With r²SCAN, we obtain for a Ga atom (with a share of the trapped electrons; neighbours O at 1.82, 1.85 and 1.88 Å; nearest metal In at 2.65 Å; 1.9 Å from the defect) at an O vacancy holding one H (charge -1; as H on metal; the missing O was bonded to 2 In and 1 Ga; nearest metals Ga at 1.9 Å, In at 2.0 Å, In at 2.2 Å, Zn at 3.3 Å and Zn at 3.4 Å) in InGaZnO4 in a low-density amorphous state at 4.75 g/cm³ (remark: a learned potential made the glass; the structure isn't a minimum in HSE06; metals trap two of the electrons, and in HSE06 such forms are almost never as stable as charge +1) an increase in s-electron count within the atomic sphere relative to the same atom without the defect of 0.06.